Calculated properties

According to PET-OMat-S (machine-learned potential), Be4 O1 Se3 (space group P4̄3m, no. 215) (+1% uniaxial strain along [110]) has an energy relative to the unstrained cell of 0.726 meV/atom and a uniaxial stress, positive in tension of 1.640 GPa.